First-principles data

Sc-Pd-Zn-Al compound Sc4PdZnAl2 in R-3m, no. 166 | r²SCAN+D3(BJ)-ATM | density of states within about 0.4 eV of the Fermi energy: 0.587 states/eV per atom
Zr4AsN2S in P-6m2, no. 187 | PBEsol | density of states within about 0.4 eV of the Fermi energy: 0.348 states/eV per atom
Pd-Ni-Ga compound Pd3NiGa4 in R3, no. 146 | MS0 | density of states within about 0.4 eV of the Fermi energy: 0.301 states/eV per atom
1T-PtSe2 in P-3m1, Mg substituting for Pt, 5.56% Mg | HSE06+D3(BJ) (remark: doubtful: the average over energy may be far from the value at the Fermi level itself, and can even change the other way) | density of states within about 0.4 eV of the Fermi energy: 0.111 states/eV per atom
lanthanum rhodium zinc silicide La2Rh3ZnSi4 in P-4m2, no. 115 | HSE12s | density of states within about 0.4 eV of the Fermi energy: 0.498 states/eV per atom
Nb-Pd-Cu compound NbPd6Cu in P4/mmm, no. 123, neutral Cu-on-Pd antisite defect (next to 4 Cu and 8 Pd), 32-atom host supercell | LDA (VWN) | density of states within about 0.4 eV of the Fermi energy: 0.718 states/eV per atom
NbIr2Rh in P4/mmm, Zr substituting for Nb, 1 in 8 | HSE12s | density of states within about 0.4 eV of the Fermi energy: 0.293 states/eV per atom
Y2SiS in I41/amd, no. 141, substitutional Cl impurity at the S site, x_Cl = 25% | LAK | density of states within about 0.4 eV of the Fermi energy: 0.172 states/eV per atom
hafnium niobium tungsten nitride HfNb2WN2 in P4mm, no. 99, neutral W-on-Hf antisite defect, 24-atom host supercell | r2SCAN | density of states within about 0.4 eV of the Fermi energy: 0.508 states/eV per atom
Ta3TiVC5 in I4mm, neutral C vacancy (next to 5 Ta and 1 Ti), 50-atom cell | EV93 | density of states within about 0.4 eV of the Fermi energy: 0.392 states/eV per atom
α-TiCr2, substitutional Sb impurity at the Cr site, 1 out of 16 | HSE06 | density of states within about 0.4 eV of the Fermi energy: 0.496 states/eV per atom
Y-Pt-In compound Y4PtIn3 in P4/mmm, no. 123, substitutional Ag impurity at the Pt site, 1 out of 4 | PBEsol | density of states within about 0.4 eV of the Fermi energy: 0.631 states/eV per atom
magnesium yttrium copper germanide Mg2YCu2Ge2 in R-3m, no. 166, substitutional In impurity at the Ge site, 1 out of 8 | r²SCAN+SOC | density of states within about 0.4 eV of the Fermi energy: 0.217 states/eV per atom
cobalt aluminum silicide Co2AlSi2 in P-3m1, no. 164 | r²SCAN+rVV10 | density of states within about 0.4 eV of the Fermi energy: 0.316 states/eV per atom
Pd-Au-Bi compound Pd2Au2Bi in P4/mbm, no. 127, substitutional In impurity at the Au site, 1 out of 12 | optB88-vdW | density of states within about 0.4 eV of the Fermi energy: 0.412 states/eV per atom
Ta2CSeTe in P3m1, no. 156, substitutional P impurity at the C site, 1 out of 7 | rev-vdW-DF2 | density of states within about 0.4 eV of the Fermi energy: 0.266 states/eV per atom
Y3Pt12Ga in P4/mmm, neutral Pt interstitial, 32-atom cell | PBEsol | density of states within about 0.4 eV of the Fermi energy: 0.558 states/eV per atom
titanium niobium carbide TiNb5C3 in R3, no. 146, neutral Nb-site vacancy (site 3 of 3), 36-atom host supercell | r²SCAN+D3(BJ)+SOC | density of states within about 0.4 eV of the Fermi energy: 0.589 states/eV per atom
CaNiCN in P4/nmm | MS1 | density of states within about 0.4 eV of the Fermi energy: 0.276 states/eV per atom
Y-Co-Ga compound Y2Co2Ga in C2/m, no. 12, substitutional Pb impurity at the Ga site, 1 out of 6 | PBEsol | density of states within about 0.4 eV of the Fermi energy: 0.988 states/eV per atom | spin polarization P close to the Fermi level: -15.33 % | maximum spin magnetic moment on a single atom: 0.640 Bohr magnetons
Sr2Au4Ge3As in P-4m2, no. 115, neutral Au-site vacancy (site 1 of 3), 30-atom host supercell | TM | density of states within about 0.4 eV of the Fermi energy: 0.409 states/eV per atom
Zr-Ti-Ir compound Zr3Ti2Ir3 in P63/mcm, no. 193, substitutional Fe impurity at the Ir site, x_Fe = 16.7% | r²SCAN+SOC | density of states within about 0.4 eV of the Fermi energy: 0.928 states/eV per atom
lanthanum zinc silicide LaZnSi in F222, no. 22 | WC | density of states within about 0.4 eV of the Fermi energy: 0.543 states/eV per atom
Ca-Pt-Al compound CaPt4Al6 in P-6m2, no. 187, substitutional Ge impurity at the Al site (5-fold site), 1 out of 18 | optB88-vdW | density of states within about 0.4 eV of the Fermi energy: 0.358 states/eV per atom
1T-HfTe2, substitutional Ga impurity at the Hf site, 1 out of 9 | optPBE-vdW | density of states within about 0.4 eV of the Fermi energy: 0.307 states/eV per atom
Fe-Pt compound FePt3 in P4/mmm, no. 123, substitutional Al impurity at the Pt site (site 2 of 2), 1 out of 24 | r2SCAN | density of states within about 0.4 eV of the Fermi energy: 0.652 states/eV per atom | net spin magnetic moment per cell: 0.042 Bohr magnetons | maximum spin magnetic moment on a single atom: 3.630 Bohr magnetons
InGa2AsSb2 in P3m1, no. 156, neutral As-on-Sb antisite defect (next to 4 Ga), 24-atom host supercell | r2SCAN | density of states within about 0.4 eV of the Fermi energy: 0.067 states/eV per atom
Ti-Ta-Ru-Al compound Ti2TaRu4Al in R3m, no. 160, substitutional Sc impurity at the Ta site, 1 out of 4 | r2SCAN | density of states within about 0.4 eV of the Fermi energy: 0.352 states/eV per atom
zirconium iron boride ZrFe3B2 in P6/mmm, no. 191 | r2SCAN | density of states within about 0.4 eV of the Fermi energy: 0.565 states/eV per atom | spin polarization P close to the Fermi level: -37.18 % | maximum spin magnetic moment on a single atom: 1.736 Bohr magnetons
La-Co-Bi compound La3CoBi in R-3m, no. 166 | r2SCAN | density of states within about 0.4 eV of the Fermi energy: 0.864 states/eV per atom
zirconium aluminum nitride Zr3AlN in Cmcm, no. 63, substitutional Hf impurity at the Zr site (14-fold site), x_Hf = 16.7% | vdW-DF3-opt1 | density of states within about 0.4 eV of the Fermi energy: 0.610 states/eV per atom
Y-Lu-Au compound Y2LuAu5 in Amm2, no. 38 | LDA | density of states within about 0.4 eV of the Fermi energy: 0.545 states/eV per atom